crystal, space group, case, theory, surface formation energy [J/m^2]
TiNiGa intermetallic, "P-62m, No. 189", "(10-10) surface plane, a half layer of TiNiGa termination above Ga", r2SCAN, 2.26